DFT results

## K2Mg2PSb (space group P4mm)
r2SCAN results
remark: without LO-TO splitting
highest-frequency Γ mode without LO–TO splitting: 307 1/cm

## Ti2Pt2Ni2InAl (space group P-4m2)
rev-vdW-DF2 results
electronic density of states near the Fermi level (within about 0.2 eV): 0.807 states/eV per atom

## Rh3PtGa2 (space group P2/m), +1% biaxial strain in the (001) plane
r2SCAN results
remark: without LO-TO splitting
highest-frequency Γ mode without LO–TO splitting: 242 1/cm

## SnBr2 (space group C2/m), at 4 GPa
rVV10 results
V/N: 28.4 Å³/atom

## VNb (space group Cmmm)
PBEsol results
calculated density: 7.797 g/cm3
mean distance to the closest neighbouring atom: 2.637 Å
a: 3.164 Å
lattice constant b: 4.588 Å
c-axis lattice parameter: 4.220 Å
avg. NN distance at the V site (8 neighbors): 2.712 Å

## KNaCdSn (space group F-43m)
PET-MAD-S 1.6 (machine-learned potential) results
lowest optical phonon frequency at Γ (imaginary shown as negative): 83.03 1/cm

## SrInSnH (space group P3m1)
HSE06 results
a: 4.669 Å
c-axis lattice parameter: 5.256 Å
calculated density: 5.391 g/cm3
mean distance to the closest neighbouring atom: 2.342 Å
mean interatomic distance between strontium and its 3 nearest neighbouring atoms: 2.716 Å

## HfZr2S4Se2 (space group P-3m1)
LDA results
remark: doubtful: the gap is so narrow that the bands may be inverted
direction-averaged hole mass m_h (harmonic mean): 0.273 m_e

## NaIO3 (space group Pmn21)
HLE17 results
computed electronic band gap: 2.71 eV

## HfTa2WO10 (space group P4mm)
PBEsol results
effective mass of electrons: 0.95 m_e

## NbWRu6Si4 (space group I4/mmm), +0.5% uniaxial strain along [001]
HSE06 results
computed electronic band gap: 0.00 eV

## NbIrCo2 (space group P4/mmm), +1.6% (110) biaxial strain
r2SCAN results
V/N: 13.1 Å³/atom

## HfNb2S6 (space group P-31m)
vdW-DF-cx results
heat of formation: -1.31 eV/atom

## rock-salt MgSe
LDA results
heat of formation: -1.30 eV/atom
observed: formation enthalpy = -272.3 kJ/mol (rocksalt, 298 K)

## VNbCN (space group P4/nmm)
vdW-DF-C09 results
electronic density of states near the Fermi level (within about 0.2 eV): 0.546 states/eV per atom

## SnMo3Se2Te6 (space group P3m1)
BEEF-vdW results
remark: doubtful
electronic density of states near the Fermi level (within about 0.4 eV): 0.291 states/eV per atom